{"compound": "SrLi4N2", "space_group": "I41/amd", "method": "HSE06 hybrid DFT", "calculated VBM–CBM gap [eV]": 1.83}
{"compound": "CdBi2S4", "space_group": "I-42d", "method": "HSE06 hybrid DFT", "calculated VBM–CBM gap [eV]": 1.45}
{"compound": "ScHS", "space_group": "P-6m2", "method": "HSE06 hybrid DFT", "calculated VBM–CBM gap [eV]": 1.70}
{"compound": "Ga2BiOF7", "space_group": "Imm2", "method": "HSE06 hybrid DFT", "calculated VBM–CBM gap [eV]": 5.99}
{"compound": "Ir2LaB2C", "space_group": "I4/mmm", "method": "r2SCAN meta-GGA", "calculated VBM–CBM gap [eV]": 0.00}
{"compound": "NiK2P2", "space_group": "Cmcm", "method": "HSE06 hybrid DFT", "calculated VBM–CBM gap [eV]": 1.85}
{"compound": "Be2MgN2", "space_group": "P-3m1", "method": "HSE06 hybrid DFT", "calculated VBM–CBM gap [eV]": 5.42}
{"compound": "InIrSm", "space_group": "P-62m", "method": "r2SCAN meta-GGA", "remark": "4f levels left out", "calculated VBM–CBM gap [eV]": 0.00}
{"compound": "Th4Y2O11", "space_group": "Cm", "method": "r2SCAN meta-GGA", "calculated VBM–CBM gap [eV]": 3.48}
{"compound": "CsBF4", "space_group": "P4/nbm", "method": "HSE06 hybrid DFT", "calculated VBM–CBM gap [eV]": 9.48}
{"compound": "CsCuSe", "space_group": "Cmcm", "method": "DD-r2SCANH with spin-orbit coupling", "calculated VBM–CBM gap [eV]": 3.54}
{"compound": "LaNaCs2As2", "space_group": "P-4m2", "method": "HSE06 hybrid DFT", "calculated VBM–CBM gap [eV]": 1.97}
{"compound": "Bi2Mg2Ca", "space_group": "P-3m1", "method": "r2SCAN+rVV10", "calculated VBM–CBM gap [eV]": 1.05}
{"compound": "natisite-type TiLi2SiO5", "method": "r2SCAN meta-GGA", "calculated VBM–CBM gap [eV]": 3.84}
{"compound": "AuLuRb2Br6", "space_group": "I4/mmm", "method": "HSE06 hybrid DFT", "calculated VBM–CBM gap [eV]": 2.74}
{"compound": "ScAc2LuO6", "space_group": "P21/c", "method": "HSE06 hybrid DFT", "calculated VBM–CBM gap [eV]": 6.09}
{"compound": "InLiRb2I6", "space_group": "R-3", "method": "HSE06 hybrid DFT", "calculated VBM–CBM gap [eV]": 1.96}
{"compound": "InBaLiSb2", "space_group": "P3m1", "system": "no spin", "method": "r2SCAN meta-GGA", "calculated VBM–CBM gap [eV]": 0.00}
{"compound": "Sr3MnFeO7", "space_group": "I4mm", "method": "r2SCAN+U", "calculated VBM–CBM gap [eV]": 0.00}
{"compound": "Tl3SbO3", "space_group": "P31m", "method": "HSE06 hybrid DFT", "calculated VBM–CBM gap [eV]": 2.29}
{"compound": "SmPtGe", "space_group": "Imm2", "method": "DFT (PBE)", "remark": "4f levels left out", "calculated VBM–CBM gap [eV]": 0.00}
{"compound": "Bi2PbSe4", "space_group": "R-3m", "method": "HSE06 with spin-orbit coupling", "calculated VBM–CBM gap [eV]": 0.00, "measured": "band gap 0.32 eV"}
{"compound": "SnLa2Te3", "space_group": "P21/m", "method": "HSE06 hybrid DFT", "calculated VBM–CBM gap [eV]": 0.18}
{"compound": "Ti5As3", "space_group": "P63/mcm", "method": "r2SCAN meta-GGA", "calculated VBM–CBM gap [eV]": 0.00}
{"compound": "RbF·H2O", "space_group": "Pnma", "method": "DD-r2SCANH with spin-orbit coupling", "calculated VBM–CBM gap [eV]": 11.05}
{"compound": "cristobalite-type BPO4", "space_group": "I-4", "method": "DD-RSH-CAM", "calculated VBM–CBM gap [eV]": 12.43}
{"compound": "BeMgSiO4", "space_group": "I-4", "method": "DD-r2SCANH", "calculated VBM–CBM gap [eV]": 9.34}
{"compound": "PdAgKF6", "space_group": "I-4", "method": "HSE06 hybrid DFT", "calculated VBM–CBM gap [eV]": 3.48}
{"compound": "BeLi4B2N4", "space_group": "P2", "method": "r2SCAN meta-GGA", "calculated VBM–CBM gap [eV]": 3.47}
{"compound": "WVNaO6", "space_group": "P312", "method": "HSE06 hybrid DFT", "calculated VBM–CBM gap [eV]": 3.31}
{"compound": "BeCO3", "space_group": "Ama2", "method": "PBE0", "calculated VBM–CBM gap [eV]": 8.85}
{"compound": "CdAgRbTe2", "space_group": "I-4m2", "method": "DFT (PBEsol)", "calculated VBM–CBM gap [eV]": 0.86}